DFT results

Formula  Space group  Method  Result
Zr4PtZn  I422  r2SCAN  average atomic basin volume of zirconium from Bader analysis 19.1 Å³; average atomic basin volume of platinum from Bader analysis 25.7 Å³; average atomic basin volume of zinc from Bader analysis 18.7 Å³
FeNiAs  P4/nmm  r2SCAN  average atomic basin volume of iron from Bader analysis 10.3 Å³; average atomic basin volume of nickel from Bader analysis 11.5 Å³; average atomic basin volume of arsenic from Bader analysis 16.9 Å³
K3FeF6  Fm-3m  r²SCAN+U  average atomic basin volume of potassium from Bader analysis 20.4 Å³; average atomic basin volume of iron from Bader analysis 7.1 Å³; average atomic basin volume of fluorine from Bader analysis 16.9 Å³
Sr4Ir2In3  C2/m  r2SCAN  average atomic basin volume of strontium from Bader analysis 23.8 Å³; average atomic basin volume of iridium from Bader analysis 32.6 Å³; average atomic basin volume of indium from Bader analysis 35.6 Å³
Zr6PtIn2  P-62m  r2SCAN  average atomic basin volume of zirconium from Bader analysis 19.0 Å³; average atomic basin volume of platinum from Bader analysis 28.5 Å³; average atomic basin volume of indium from Bader analysis 29.2 Å³
CaCu5-type ThNi5  -  r2SCAN  average atomic basin volume of thorium from Bader analysis 20.0 Å³; average atomic basin volume of nickel from Bader analysis 12.5 Å³
CuMn5Te8  F-43m  r²SCAN+rVV10  average atomic basin volume of copper from Bader analysis 17.2 Å³; average atomic basin volume of manganese from Bader analysis 13.6 Å³; average atomic basin volume of tellurium from Bader analysis 35.8 Å³
NiIr  P-6m2  r2SCAN  average atomic basin volume of nickel from Bader analysis 10.3 Å³; average atomic basin volume of iridium from Bader analysis 15.3 Å³
PbEu2I6  R-3m  r²SCAN+rVV10  average atomic basin volume of lead from Bader analysis 26.9 Å³; average atomic basin volume of europium from Bader analysis 22.1 Å³; average atomic basin volume of iodine from Bader analysis 52.2 Å³
cubic antiperovskite La3AlN  -  r²SCAN+rVV10  average atomic basin volume of lanthanum from Bader analysis 25.2 Å³; average atomic basin volume of aluminum from Bader analysis 41.1 Å³; average atomic basin volume of nitrogen from Bader analysis 14.6 Å³
Gd2SiO4(CO3)  P-1  r2SCAN  average atomic basin volume of gadolinium from Bader analysis 14.1 Å³; average atomic basin volume of silicon from Bader analysis 2.8 Å³; average atomic basin volume of carbon from Bader analysis 2.8 Å³; average atomic basin volume of oxygen from Bader analysis 13.7 Å³
K3Mg2NiF9  P-3m1  r²SCAN+U  average atomic basin volume of potassium from Bader analysis 17.0 Å³; average atomic basin volume of magnesium from Bader analysis 4.4 Å³; average atomic basin volume of nickel from Bader analysis 8.5 Å³; average atomic basin volume of fluorine from Bader analysis 13.6 Å³
Au5Sb4  I4/m  r²SCAN+rVV10  average atomic basin volume of gold from Bader analysis 26.1 Å³; average atomic basin volume of antimony from Bader analysis 21.8 Å³
Mn2Ni3Ir3  Pmmm  r2SCAN  average atomic basin volume of manganese from Bader analysis 9.3 Å³; average atomic basin volume of nickel from Bader analysis 10.7 Å³; average atomic basin volume of iridium from Bader analysis 16.6 Å³
Fr3H2Br  P-3m1  r²SCAN+rVV10  average atomic basin volume of francium from Bader analysis 46.8 Å³; average atomic basin volume of hydrogen from Bader analysis 20.4 Å³; average atomic basin volume of bromine from Bader analysis 46.2 Å³
CaCoRuSi2  I-4m2  r2SCAN  average atomic basin volume of calcium from Bader analysis 12.6 Å³; average atomic basin volume of cobalt from Bader analysis 14.5 Å³; average atomic basin volume of ruthenium from Bader analysis 20.9 Å³; average atomic basin volume of silicon from Bader analysis 15.7 Å³
ScPd6Ge  Amm2  r2SCAN  average atomic basin volume of scandium from Bader analysis 9.7 Å³; average atomic basin volume of palladium from Bader analysis 16.4 Å³; average atomic basin volume of germanium from Bader analysis 14.1 Å³
NbWMo2B4  Amm2  r2SCAN  average atomic basin volume of niobium from Bader analysis 11.7 Å³; average atomic basin volume of tungsten from Bader analysis 13.4 Å³; average atomic basin volume of molybdenum from Bader analysis 12.9 Å³; average atomic basin volume of boron from Bader analysis 8.4 Å³
TiMn2Co  F-43m  r2SCAN  average atomic basin volume of titanium from Bader analysis 10.2 Å³; average atomic basin volume of manganese from Bader analysis 13.8 Å³; average atomic basin volume of cobalt from Bader analysis 16.0 Å³
Ta10Ga6C  P-31m  r2SCAN  average atomic basin volume of tantalum from Bader analysis 15.6 Å³; average atomic basin volume of gallium from Bader analysis 16.8 Å³; average atomic basin volume of carbon from Bader analysis 11.8 Å³
Y8GaGe3Te4  R-3m  r²SCAN+rVV10  average atomic basin volume of yttrium from Bader analysis 16.8 Å³; average atomic basin volume of gallium from Bader analysis 35.1 Å³; average atomic basin volume of germanium from Bader analysis 35.8 Å³; average atomic basin volume of tellurium from Bader analysis 40.4 Å³
Ba8Fe8O21  P1  r²SCAN+U  average atomic basin volume of barium from Bader analysis 22.3 Å³; average atomic basin volume of iron from Bader analysis 8.7 Å³; average atomic basin volume of oxygen from Bader analysis 13.5 Å³
CsTaSe3  P6_3mc  r²SCAN+rVV10  average atomic basin volume of cesium from Bader analysis 36.0 Å³; average atomic basin volume of tantalum from Bader analysis 13.3 Å³; average atomic basin volume of selenium from Bader analysis 33.8 Å³
C10H7ClN4O7  P-1  r²SCAN+rVV10  average atomic basin volume of carbon from Bader analysis 8.2 Å³; average atomic basin volume of hydrogen from Bader analysis 4.9 Å³; average atomic basin volume of oxygen from Bader analysis 16.5 Å³; average atomic basin volume of nitrogen from Bader analysis 11.1 Å³; average atomic basin volume of chlorine from Bader analysis 25.9 Å³
MnCr2V3(PO4)6  P1  r²SCAN+U  average atomic basin volume of manganese from Bader analysis 9.8 Å³; average atomic basin volume of chromium from Bader analysis 8.8 Å³; average atomic basin volume of vanadium from Bader analysis 7.5 Å³; average atomic basin volume of phosphorus from Bader analysis 2.8 Å³; average atomic basin volume of oxygen from Bader analysis 14.7 Å³
RbSnGeTe3  Cmcm  r²SCAN+rVV10  average atomic basin volume of rubidium from Bader analysis 29.4 Å³; average atomic basin volume of tin from Bader analysis 26.2 Å³; average atomic basin volume of germanium from Bader analysis 21.7 Å³; average atomic basin volume of tellurium from Bader analysis 45.7 Å³
Co5Cu  Amm2  r2SCAN  average atomic basin volume of cobalt from Bader analysis 10.8 Å³; average atomic basin volume of copper from Bader analysis 10.9 Å³
HfAu4Al2  R-3m  r2SCAN  average atomic basin volume of hafnium from Bader analysis 13.6 Å³; average atomic basin volume of gold from Bader analysis 25.0 Å³; average atomic basin volume of aluminum from Bader analysis 6.8 Å³
C15H14O5  P-1  r²SCAN+rVV10  average atomic basin volume of carbon from Bader analysis 9.6 Å³; average atomic basin volume of hydrogen from Bader analysis 6.1 Å³; average atomic basin volume of oxygen from Bader analysis 15.2 Å³
MnFeCo2P2  Pmc2_1  r2SCAN  average atomic basin volume of manganese from Bader analysis 9.7 Å³; average atomic basin volume of iron from Bader analysis 9.9 Å³; average atomic basin volume of cobalt from Bader analysis 10.1 Å³; average atomic basin volume of phosphorus from Bader analysis 13.3 Å³
KPb2AcCl8  Pmmm  r²SCAN+rVV10  average atomic basin volume of potassium from Bader analysis 19.7 Å³; average atomic basin volume of lead from Bader analysis 24.0 Å³; average atomic basin volume of actinium from Bader analysis 23.8 Å³; average atomic basin volume of chlorine from Bader analysis 30.9 Å³
Cs4Rb2BiAs  P-6m2  r²SCAN+rVV10  average atomic basin volume of cesium from Bader analysis 45.3 Å³; average atomic basin volume of rubidium from Bader analysis 34.9 Å³; average atomic basin volume of bismuth from Bader analysis 73.2 Å³; average atomic basin volume of arsenic from Bader analysis 63.4 Å³